First-principles data

* triclinic (NH3OH)C3H2O2N9 in P1: r²SCAN+rVV10 distance to the next valence band 0.88 eV